At the DFT (r2SCAN) level, tetragonal LiNiH2 in P4/mmm shows a ΔH_f of -0.24 eV atom⁻¹.
At the DFT (r2SCAN) level, K3CuO2 in P42/mnm shows a ΔH_f of -1.18 eV atom⁻¹.
At the DFT (r2SCAN) level, orthorhombic Lu3Tl5 in Cmcm shows a ΔH_f of -0.25 eV atom⁻¹.
At the DFT (r2SCAN) level, orthorhombic LiZn3BO5 in C2221 shows a ΔH_f of -1.97 eV atom⁻¹.
According to DFT (r2SCAN), Hf3Co4Si4 in Immm (no spin) has a ΔH_f of -0.73 eV atom⁻¹.
At the r2SCAN+rVV10 level, trigonal Al5S2Cl in P3m1 shows a ΔH_f of -0.45 eV atom⁻¹.
According to DFT (r2SCAN), hexagonal CaNb3O6 in P6322 has a ΔH_f of -2.85 eV atom⁻¹.
At the DFT (r2SCAN) level, Rb2CoMnS4 in C2 shows a ΔH_f of -1.02 eV atom⁻¹.
Experimentally, Mn2SiO4 (Pnma) has a formation enthalpy of -1730.5 kJ/mol (298 K). At the DFT (r2SCAN) level, Mn2SiO4 in Cmcm shows a ΔH_f of -2.39 eV atom⁻¹.
Measurements on SbSeI (Pnma) find a formation enthalpy of -22.3 kcal/mol (vapour pressure measurement). At the rev-vdW-DF2 level, rhombohedral SbSeI in R-3m shows a ΔH_f of -0.29 eV atom⁻¹.
At the DFT (r2SCAN) level, tetragonal SrCoSi in P4/nmm shows a ΔH_f of -0.42 eV atom⁻¹.
According to DFT (r2SCAN), orthorhombic Y6Ni2Sn in Immm has a ΔH_f of -0.40 eV atom⁻¹.
According to r2SCAN+rVV10, Pt3BrCl5 in P1 has a ΔH_f of -0.52 eV atom⁻¹.
According to HSE06+D3, BaTh2SeS4 in I4/mcm has a ΔH_f of -2.27 eV atom⁻¹.
At the DFT-PBE level, BaMg2Ge2 in I4/mmm shows a ΔH_f of -0.48 eV atom⁻¹.
At the DFT (r2SCAN) level, orthorhombic CoBeB in Cmcm shows a ΔH_f of -0.21 eV atom⁻¹.
According to DFT-PBE, cubic ordered Zr0.5Ti0.5F3 in Fm-3m has a ΔH_f of -3.40 eV atom⁻¹.
According to DFT-PBE, orthorhombic Sc5NiSi4 in Cmcm has a ΔH_f of -0.77 eV atom⁻¹.
According to r2SCAN+U, tetragonal Na2CrF4 in P4/mmm has a ΔH_f of -2.77 eV atom⁻¹.
At the DFT-PBEsol level, orthorhombic SrBiF6 in Cmme shows a ΔH_f of -2.76 eV atom⁻¹.
According to r2SCAN+D4, TiGeTe3 in Pnma has a ΔH_f of -0.49 eV atom⁻¹.
At the HSEsol level, SrCaIn4P4 in P-3m1 shows a ΔH_f of -0.71 eV atom⁻¹.
According to DFT (r2SCAN), Mg3Sc2Si3O12 in I-42d has a ΔH_f of -3.24 eV atom⁻¹.
Measurements on MnO(OH) (monoclinic, P21/c) find a formation enthalpy of -577 kJ/mol (298 K). At the r2SCAN+U level, MnO(OH) in Cmc21 shows a ΔH_f of -1.66 eV atom⁻¹.